Simulation summary

We ran DFT (PBEsol) on orthorhombic ordered Ga₀.₄Al₀.₆N (space group Imm2, No. 44) (+2.25% shear strain between [001] and [100]) (remark: doubtful) and found that its harmonic mean of the directional hole effective masses is 0.603 m_0.
When orthorhombic CuBiBaS₂Se (space group Cmcm, No. 63) is calculated with vdW-DF2, the harmonic mean of the directional hole effective masses is 1.187 m_0.
When rhombohedral Ag₃GeF₇ (space group R3m, No. 160) (-3% uniaxial strain along [11-20]) is calculated with r2SCAN meta-GGA (remark: doubtful), the harmonic mean of the directional hole effective masses is 4.490 m_0.
We ran r2SCAN meta-GGA on wurtzite-stannite CdCu₂GeS₄ (space group Pmn2₁, No. 31) (-1.6% uniaxial strain along [001]) and found that its harmonic mean of the directional hole effective masses is 0.487 m_0, its energy difference ΔE with respect to the unstrained lattice is 1.983 meV/atom and its stress along the uniaxial loading direction (positive for tension) is -1.891 GPa.